In2Ga2As3Sb [P3m1], +1.6% uniaxial strain along [1-100] / PBEsol / ΔE vs. the undeformed cell: 1.528 meV/atom / uniaxial stress (tension positive): 1.128 GPa
SrZn2F6 [C2/m], +2.4% biaxial strain in the (001) plane, other dimensions held / r2SCAN / ΔE vs. the undeformed cell: 7.420 meV/atom / mean biaxial stress (tension positive): 3.237 GPa
Ga2Al3PSb4 [R3m, no. 160], +3% [0001]/[11-20] shear strain / r2SCAN / ΔE vs. the undeformed cell: 2.438 meV/atom / shear component of the stress tensor: 0.954 GPa
Ca2Mg3Pd2 [C2/m], -1% biaxial strain in the (001) plane / PET-OMat-S (machine-learned potential) / ΔE vs. the undeformed cell: 0.836 meV/atom / mean biaxial stress (tension positive): -0.597 GPa
Hf2CN4 [P-3m1], -2% uniaxial strain along [0001] / LDA / ΔE vs. the undeformed cell: 4.311 meV/atom / uniaxial stress (tension positive): -5.643 GPa
MgCdZnS3 [R3m, no. 160], under uniaxial strain of -1% in the [11-20] direction / r2SCAN / ΔE vs. the undeformed cell: 0.439 meV/atom / uniaxial stress (tension positive): -0.629 GPa
AlB2-type hafnium diboride, under uniaxial strain of -3% in the [11-20] direction / PET-OMAD-S (machine-learned potential) / ΔE vs. the undeformed cell: 13.49 meV/atom / uniaxial stress (tension positive): -15.29 GPa
hafnium silicate [I41/amd, no. 141], (001) in-plane biaxial strain of +3% / PBEsol / ΔE vs. the undeformed cell: 21.99 meV/atom / mean biaxial stress (tension positive): 10.16 GPa
SnSb2S2Te2 [R3m, no. 160], under uniaxial strain of +1.6% in the [1-100] direction / rVV10 / ΔE vs. the undeformed cell: 1.099 meV/atom / uniaxial stress (tension positive): 0.659 GPa
GaAlAsSb [R3m, no. 160], (0001) in-plane biaxial strain of -1% / PBEsol / ΔE vs. the undeformed cell: 2.319 meV/atom / mean biaxial stress (tension positive): -1.292 GPa
lead(IV) sulfide [I4/mcm, no. 140], under uniaxial strain of +2.4% in the [100] direction / LDA / ΔE vs. the undeformed cell: 1.577 meV/atom / uniaxial stress (tension positive): 0.979 GPa
scheelite-type scandium vanadate [I41/a, no. 88], (110) in-plane biaxial strain of +2% / r2SCAN / ΔE vs. the undeformed cell: 4.312 meV/atom / mean biaxial stress (tension positive): 3.261 GPa